Compound & Symmetry & System & Method & Remark & Result \\
\hline
4H-AlN & P6$_{3}$mc & N$_\text{i}$ defect, in the growth that favours it most & r²SCAN with HSE06 band edges & further charges may be stable & formation energy with Fermi level in mid gap 5.84 eV \\
O$_{3}$PbTi & C2/c & H$_\text{i}$ defect & r²SCAN with HSE06 band edges & - & transition level above valence band (+1/-1) 3.02 eV; transition level below conduction band (+1/-1) 0.83 eV \\